DFT results

compound & system & functional & remark & E_vac − EF [eV] \\
\hline
cobalt(II) selenide & 2D sheet, two layers, parallel, Se over Se & r²SCAN+rVV10 & - & 4.5 \\
HfBiTe & 2D sheet, two layers, parallel, Te over Te & LDA & doubtful & 4.9 \\